{"compound": "interstitial H at the Σ7 (321)[-111] symmetric tilt grain boundary in CsCl-type RuAl", "system": "boundary loaded with 1.0 solute atoms per nm²", "method": "GGA-PBEsol", "remark": "not checked against measurements", "lowest segregation energy relative to the same kind of site in bulk RuAl (negative if bound) [eV]": -0.42}